First-principles data

InGaZnO4 in a low-density amorphous state at 5.53 g/cm³, H atom (neighbours Ga at 1.72 Å (which has 3 O), Zn at 1.79 Å (3 O); nearest O at 2.72 and 2.74 Å) at an O vacancy holding one H (charge -1; as H on metal; the missing O was bonded to 2 In, 1 Ga and 1 Zn; nearest metals Zn at 1.9 Å, Ga at 2.0 Å, In at 2.6 Å, In at 2.8 Å and Ga at 3.2 Å) by LAK on r2SCAN geometries (remark: such values missed their lab check, which had only other elements; a learned potential made the glass; metals trap two of the electrons, and in HSE06 such forms are almost never as stable as charge +1) -> ²H NMR quadrupolar coupling parameter C_Q 0.072 MHz, electric field gradient asymmetry parameter 0.06